{"compound": "Mg2ScNbO6", "space_group": "#146", "method": "r2SCAN meta-GGA", "E_f [eV per atom]": -3.21}
{"compound": "ScAu2Zn", "space_group": "#225", "method": "r2SCAN meta-GGA", "E_f [eV per atom]": -0.64}
{"compound": "Ba3I2F4", "space_group": "I4/mmm", "method": "r2SCAN meta-GGA", "E_f [eV per atom]": -3.52}
{"compound": "Lu3Br8", "space_group": "#164", "method": "r2SCAN+rVV10", "E_f [eV per atom]": -1.93}
{"compound": "lithium tetraiodozincate (Li2ZnI4)", "space_group": "#31", "method": "r2SCAN+rVV10", "E_f [eV per atom]": -1.06}
{"compound": "NaLi2NiGe3", "space_group": "#63", "method": "r2SCAN+rVV10", "E_f [eV per atom]": -0.24}
{"compound": "Hg3(SeO4)(TeO3)2", "space_group": "#4", "method": "r2SCAN+rVV10", "E_f [eV per atom]": -0.81}
{"compound": "Rb3Ca2Cl7", "space_group": "#139", "method": "r2SCAN+rVV10", "E_f [eV per atom]": -2.57}
{"compound": "LaRu2Si2", "space_group": "#139", "method": "r2SCAN meta-GGA", "E_f [eV per atom]": -0.94}
{"compound": "LuNiIn4", "space_group": "#63", "method": "r2SCAN meta-GGA", "E_f [eV per atom]": -0.32}
{"compound": "CsNaTe", "space_group": "#129", "method": "rev-vdW-DF2", "E_f [eV per atom]": -1.06}
{"compound": "anatase titanium(IV) oxide", "method": "r2SCAN meta-GGA", "E_f [eV per atom]": -3.34, "observed": "formation enthalpy = -939.7 kJ/mol (anatase, 298 K)"}
{"compound": "Ca3Zn2As2H4", "space_group": "#166", "method": "r2SCAN meta-GGA", "E_f [eV per atom]": -0.70}
{"compound": "Ba2OBr2", "space_group": "Ibam", "method": "r2SCAN+rVV10", "E_f [eV per atom]": -2.75}
{"compound": "LiMgCuBe3", "space_group": "#160", "method": "r2SCAN meta-GGA", "E_f [eV per atom]": -0.01}
{"compound": "Sm3InC", "space_group": "#221", "method": "DFT (PBEsol)", "E_f [eV per atom]": -0.41}
{"compound": "davemaoite (monocalcium silicate)", "space_group": "#221", "method": "HSE06 hybrid DFT", "E_f [eV per atom]": -2.91, "observed": "CaSiO3 (wollastonite, P-1): formation enthalpy = -1630 kJ/mol (298 K)"}
{"compound": "LaRh2Ge7", "space_group": "#65", "method": "r2SCAN meta-GGA", "E_f [eV per atom]": -0.38}
{"compound": "NaLiV2O6", "space_group": "R3", "method": "r2SCAN meta-GGA", "E_f [eV per atom]": -2.45}
{"compound": "BaMg2Pb2", "space_group": "#139", "method": "r2SCAN meta-GGA", "E_f [eV per atom]": -0.50}
{"compound": "BeCoF6", "space_group": "#148", "method": "r2SCAN meta-GGA", "E_f [eV per atom]": -2.34}
{"compound": "lead tungsten oxide (PbWO4)", "space_group": "#13", "method": "HSE06 hybrid DFT", "E_f [eV per atom]": -1.86, "observed": "PbWO4 (I41/a): formation enthalpy = -1121 kJ/mol (298 K)"}
{"compound": "SrZnPH", "space_group": "P4/nmm", "method": "HSE06 hybrid DFT", "E_f [eV per atom]": -0.74}
{"compound": "yttrium monoselenide (YSe)", "space_group": "#187", "method": "r2SCAN meta-GGA", "E_f [eV per atom]": -1.97}
{"compound": "LiPd2CuH", "space_group": "#123", "method": "r2SCAN meta-GGA", "E_f [eV per atom]": -0.29}
{"compound": "ThBN", "space_group": "#63", "method": "r2SCAN meta-GGA", "E_f [eV per atom]": -1.34}
{"compound": "Ba2HgAs2", "space_group": "#36", "method": "r2SCAN+rVV10", "E_f [eV per atom]": -1.09}
{"compound": "Ge2PoO6", "space_group": "P-31m", "method": "HSE06 hybrid DFT", "E_f [eV per atom]": -1.44}
{"compound": "CaBiI", "space_group": "#63", "method": "r2SCAN+rVV10", "E_f [eV per atom]": -1.16}
{"compound": "RhCuH2", "space_group": "P-4m2", "method": "r2SCAN meta-GGA", "E_f [eV per atom]": 0.01}
{"compound": "Mg2AuGa3", "space_group": "Cmcm", "method": "r2SCAN meta-GGA", "E_f [eV per atom]": -0.19}
{"compound": "LiBeCl3", "space_group": "#12", "method": "r2SCAN+rVV10", "E_f [eV per atom]": -1.85}